First-principles data

Crystal; Space group; Theory; Polycrystalline shear modulus in the Voigt-Reuss-Hill approximation [GPa]; Polycrystalline Young's modulus (Hill) [GPa]; Stiffness matrix element C11 [GPa]; Stiffness matrix element C12 [GPa]; Stiffness matrix element C13 [GPa]; Stiffness matrix element C33 [GPa]
InPO₄; I4₁/amd; PET-OMAD-S (machine-learned potential); 62.34; 164.1; 236.1; 41.34; 125.6; 384.5